Simulation summary

Al2TeSe (space group Cm) by DFT (LDA) (remark: doubtful: it includes the strain energy of another functional's geometry) -> formation energy -0.48 eV per atom
Ni7Al2Pb2 (space group P-6m2) by DFT (LDA) (remark: doubtful: it includes the strain energy of another functional's geometry) -> formation energy -0.03 eV per atom
As2 S2 Te1 (space group I41md) by HSE06@PBE -> calculated band gap 1.99 eV
ordered Mg0.5Zn0.5O (space group Pmn21), +1.6% biaxial strain in the (001) plane, other dimensions held by DFT (PBE) -> static dielectric constant 8.3
Au1 Pd3 Sn2 (space group P-3m1), +2% uniaxial strain along [1-100], other dimensions held by DFT (PBEsol) -> mean distance to the nearest neighbour 2.735 Å, shortest distance from Sn to its first shell of neighbours 2.677 Å, longest distance from Sn to its first shell of neighbours 3.160 Å
Al1 Co2 Ta1 (space group P4/mmm) by DFT (PBE) -> bulk modulus 200 GPa
antiperovskite Sc3AlC (space group Pm-3m) by DFT (PBE) -> lowest optical phonon at the zone centre (negative if imaginary) 183.8 cm⁻¹
Si2 Ta1 Ti1 (space group Pm), at 5 GPa by DFT (r2SCAN) -> volume 14.6 Å³ per atom
As1 K1 Li2 O4 (space group I-42m) by SevenNet-l3i5 (machine-learned potential) -> formation energy -1.82 eV per atom
Al10 Cu4 Ru1 (space group R-3m), +2.4% biaxial strain in the (0001) plane by MACE-MPA-0 (machine-learned potential) -> energy relative to the unstrained cell 10.28 meV/atom, mean in-plane stress, positive in tension 4.060 GPa
P1 Se4 V1 (space group P-6m2) by PBE+D3(BJ) -> formation energy -0.22 eV per atom
L12 FeNi3 by DFT (PBEsol) -> density of states at the Fermi level 0.766 states/eV per atom, mean Fermi velocity 2.882 10⁵ m/s, spin polarisation near the Fermi level -58.93 %, largest spin moment on one atom 2.832 μB; vs experiment: ordered moment = 2.97 μB (Cu3Au type, for Fe, ordered, neutron diffraction)